First-principles data

Task: estimate the DFT-r2SCAN result for B2 Cr1 O6 Sc1 (R$\bar{3}$).
Answer: bulk modulus B$_0$ 194 GPa

Task: estimate the AMSET without the carriers' screening of phonons (r2SCAN's bands fitted to HSE06's, with spin-orbit coupling) result for TlCuHfS3 (Cmcm) (temperature: 900, bands: hse06, carriers: electrons, doping: 19).
Answer: AMSET thermopower at n = 10¹⁹ cm⁻³ and T = 900 K -582 μV K⁻¹, AMSET-calculated power factor (PF) at 900 K, maximised over electron concentration 17.5 μW/(cm K²), AMSET-calculated best-axis power factor (PF) at 900 K, maximized over electron concentration 47.6 μW/(cm K²), thermoelectric power factor (PF) anisotropy ratio, best/worst axis, with electron doping optimised for the best axis (AMSET, T = 900 K) 56.1 and peak n-type ZT at 900 K with an assumed lattice thermal conductivity 1.03

Q: What does r2SCAN+D4 give for Sc1 Si3 Te6 (R3)?
A: The crystallographic density D$_x$ is 4.97 g/cm^3, the energy above the convex hull of competing phases is 77 meV per atom and the Fermi-level density of states is 0.48 per eV per atom.

Task: estimate the Monte Carlo on r2SCAN's valleys result for the magnesium zinc oxide MgZnO$_2$ (Pna2$_1$) (bands: r2scan, direction: fastest, kelvin: 300, field: 300, length: 50).
Answer: electron drift velocity v$_d$ at E = 300 kV/cm 2.04 10⁷ cm/s, mean electron energy ⟨E⟩ (F = 300 kV/cm) 0.167 eV, average electron velocity over the first 50 nm at 300 kV/cm 1.92 10⁷ cm/s and MC-simulated electron mobility μ$_n$ along the applied field 330 cm²/Vs

Task: estimate the DFT-r2SCAN result for the rubidium tin oxide Rb$_2$Sn$_2$O$_3$ (I2$_1$3).
Answer: ΔE$_f$ -1.57 eV/atom

Q: What does DFT-r2SCAN give for HoScPd intermetallic (Pnma)?
A: The crystallographic density D$_x$ is 7.81 g/cm^3, the energy above the convex hull of competing phases is -7 meV per atom and the Fermi-level density of states is 0.97 per eV per atom.

Task: estimate the DFT-r2SCAN result for cubic BaMoO$_3$.
Answer: mean atomic volume 13.3 Å^3/atom

Task: estimate the DFT-r2SCAN result for Mg$_4$Hg$_2$CdGa intermetallic (I4/mcm).
Answer: magnetic moment per atom 0.00 μ_B/atom

Task: estimate the DFT-r2SCAN result for the thallium bismuth oxide TlBiO$_2$ (P2/c).
Answer: magnetic moment per atom 0.00 μ_B/atom

Task: estimate the DFT-r2SCAN result for B2 Ga1 O6 Y1 (R$\bar{3}$).
Answer: magnetic moment per atom 0.00 μ_B/atom

Task: estimate the DFT-r2SCAN result for C10 Mo4 Sc4 Ta1 Ti1 (P2/m).
Answer: mean atomic volume 11.0 Å^3/atom

Q: What does r2SCAN, Reuss's bound at 300 K give for Zr$_2$NbAl intermetallic (Cmcm)?
A: The r2SCAN Reuss-averaged bulk modulus at 300 K is 114.2 GPa.

Task: estimate the r2SCAN+U result for the rubidium sodium molybdenum oxide RbNaMo$_2$O$_4$ (P2/m).
Answer: bulk modulus B$_0$ 105 GPa

Task: estimate the HSEsol result for the cesium mercury scandium selenide CsHgScSe$_3$ (P3m1).
Answer: mean atomic volume 28.5 Å^3/atom

Q: What does r2SCAN+rVV10 give for Cs1 Ge1 Te2 (P2$_1$/c)?
A: The calculated band gap is 0.82 eV.

Q: What does DFT-r2SCAN give for Zr$_2$Nb$_5$Pb intermetallic (P4/mmm)?
A: The ΔE$_f$ is -0.04 eV/atom.